Crystal & Symmetry & Theory & Result \\
\hline
GaHfSe3 & P-3m1, No. 164 & HSE06 & theoretical least direct gap 1.91 eV; theoretical band gap with spin-orbit coupling 0.82 eV \\
K29Li3Si32 & R-3, No. 148 & derived from HSE06, and from the study of doping limits (r2SCAN+rVV10, against HSE06's band edges) & span between the two doping limits -0.20 eV \\
Cs3Bi7O9Te3 & P63 & r2SCAN & formation energy -1.2 eV per atom \\
GeNi2Sn & Pmmn, No. 59 & r2SCAN & bulk modulus 137 GPa \\
AgO6Ta2 & Pbcn, No. 60 & r2SCAN & shear modulus 58 GPa; Young's modulus 151 GPa \\
La2MgO2Se2 & P42/nmc, No. 137 & r2SCAN+rVV10 & bulk modulus 71 GPa \\
NaCr4Tc(CO)20(C2HNF2)3(CN)F2 & P1, No. 1 & r2SCAN+rVV10 & formation energy -0.8 eV per atom \\
KMo8O32Pb7 & P-4, No. 81 & r2SCAN & density 6.46 g/cm³; energy above competing phases 17 meV/atom; cohesive energy 5.23 eV/atom; states at Fermi level 0.19 per eV per atom \\